DFT results

BaIn₄Ir in #51 was studied in r²SCAN, where its rms displacement along one axis at 0 K (Ba) equals 0.041 Å, its rms displacement along one axis at 0 K (Ir) equals 0.032 Å and its rms displacement along one axis at 0 K (In) equals 0.041 Å.
Within r²SCAN, tantalum dioxide in #61 is found to have a highest mode slope of 4.6 cm-1/GPa, a highest mode Gruneisen parameter of 1.25, a least Gruneisen parameter of modes from 50 cm-1 of -0.19 and a bulk modulus of 216 GPa.
CdCu₂S₂SiTe₂ in #42 was studied in r2SCAN+SOC (remark: The undoped crystal's own electrons and holes change the coefficient by 10 μV/K or more up to 10¹⁸ per cm³ at 600 K and up to 10¹⁹ at 900 K, and the second set's often at heavier doping and lower temperature too. Those values, of which some even have their sign reversed, hang on the gap, and on giving electrons and holes the same relaxation time. r2SCAN usually makes a gap too narrow. HSE06 gives these bands a gap of 1.14 eV), where its undoped Seebeck coefficient (a, 600 K) equals -5 μV/K, its undoped Seebeck coefficient (a, 900 K) equals -24 μV/K, its undoped Seebeck coefficient (b, 600 K) equals -534 μV/K, its undoped Seebeck coefficient (b, 900 K) equals -380 μV/K, its undoped Seebeck coefficient (c, 600 K) equals -542 μV/K and its undoped Seebeck coefficient (c, 900 K) equals -389 μV/K.
Within r2SCAN+U, spinel CdCr2O4 in Fd-3m is found to have a nearest neighbours (Cr–O) of 2.01 Å and a nearest neighbours (Cd–O) of 2.14 Å.